With r2SCAN+rVV10 on r2SCAN geometries, we obtain for one additional La atom in an H-free amorphous SiOC network with 9% C (average of the lowest-energy sites of the cells) (remark: not checked against measurements; the glass is a bond-switching model) a (+/0) charge transition level above the VBM of 4.00 eV.